Calculated properties

- L12 Pt₃Sn (111), 11.6 Å film: r2SCAN+SOC D(E) averaged from about 0.2 eV below to about 0.2 eV above EF 0.672 states/eV per atom